The band of the bend of OH bonded to Si (the highest in wavenumber of 4 such; one mode per cell) at the reacting site after the step O-H* + Si(nPr)(OMe)3 → O-Si(nPr)(OMe)2* + MeOH on (101)-oriented alpha-cristobalite SiO2 with 4.9 Q3 Si-OH surface sites per nm² (cell area 1.6 nm²) was studied in rev-vdW-DF2 (remark: such values missed their lab check in r2SCAN+rVV10; the product may have lower forms), where its harmonic wavenumber equals 1045 cm⁻¹.